Cl/Si0.5Ge0.5(100)-(2×1) at a coverage of one Cl on each dimer atom, etch step (*Ge)(*Si)SiCl2 + HCl(g) → (*Ge)SiCl3 + *SiH (HCl breaking the Si-Si back bond; once the site has reacted with 1 HCl), 1.22 nm² surface cell by r2SCAN+rVV10 (remark: not checked against measurements; includes the strain of a crowded layer; one random arrangement of the alloy) → E_ads of the reactant (negative if bound) -0.18 eV